Simulation summary

Formula	Case	Functional	Remark	Result
free-standing (110) slab of tetragonal (P42/nmc) HfO₂ with 4 cation layers	both surfaces with 2 × (2 F in place of one O) per 26 Å² cell each, indexed to a 3.6 Å × 3.6 Å × 5.2 Å cell	PBEsol on r²SCAN+rVV10 geometries	not checked against measurements; the film left that phase as it relaxed, and what it became depends on the search; the bare film was held to its symmetry	total-energy change per oxygen atom of the bare film replaced by 2 F, with uptake of HF and release of H₂O (exothermic if negative) -2.976 eV
slab model of the orthorhombic Pca21 ZrO₂ (001) surface (free-standing, 4 cation layers)	polar c axis, F⁻ adsorption on the positive face and F-for-O substitution on the negative face, 1 of each per 27 Å² surface cell	r²SCAN on r²SCAN+rVV10 geometries	not checked against measurements; rough, as the bare film leaves this phase	energy of reaction of HF with the clean slab to give surface charges and H₂O, per charge pair (negative if downhill) -1.570 eV